ε-Ag₃Sn, (100) slab, 7.3-Å-thick slab
functional: DFT-PBE
mean distance to the closest neighbouring atom: 2.978 Å
film thickness (nucleus to nucleus): 5.115 Å
closest atom–atom distance: 2.916 Å

ZrMoTeO₈ (P3m1), free-standing 2D crystal, thickness of 2 layers
functional: DFT-PBE
remark: doubtful
ionization energy: 9.12 eV

HfNbW2C3 (R3m), (11-20) surface, 6.3 Å film
functional: DFT-PBE
mean distance to the closest neighbouring atom: 2.075 Å
film thickness (nucleus to nucleus): 4.864 Å
closest atom–atom distance: 1.997 Å

HfZrSn2Si4O16 (P-4m2)
functional: DFT-PBE
average electron effective mass: 0.42 m₀